DFT-r2SCAN predicts that trigonal rubidium platinum carbide Rb2PtC2 [No. 164] (at the lattice parameters of K2PtC2) (remark: doubtful) has a hole mass (harmonic mean over directions) of 0.366 m_e.